Calculated properties

r2SCAN predicts that the (11-22) facet of Hf-Al compound Hf4Al3 (P6/mmm, #191) has a surface energy of 2.19 J/m2.
RPBE predicts that the (100) facet of Sc-Co-Al compound ScCoAl (Amm2, #38) has an adsorption energy of N by RPBE of -1.26 eV.
r2SCAN gives the (130) facet of titanium indium oxide (Ti3InO) (Cmcm, #63) an adsorption energy of whole H2 in r2SCAN of -0.60 eV.
an optimally tuned hybrid predicts that B9 Mg1 N1 (R-3m, #166) has a theoretical band gap of 2.64 eV.
r²SCAN, from the Fermi surface predicts that UCu5Al7 (Imm2) has a mean plasma frequency of 3.32 eV.
DD-RSH-CAM with spin-orbit coupling gives strontium magnesium nitride (SrMg2N2) (P-3m1, #164) a theoretical excess of the least direct gap over the band gap by DD-RSH-CAM of 0.00 eV.
r2SCAN predicts that the (102) facet of vanadium iron arsenide (VFeAs2) (Pbcn, #60) has a surface energy of 1.30 J/m2.
the study of doping limits (r²SCAN, against HSE06's band edges) predicts that C3 N6 Y2 (R-3c, #167) has a n-type doping limit below the conduction-band bottom of 0.56 eV and a p-type doping limit above the valence-band top of 2.09 eV.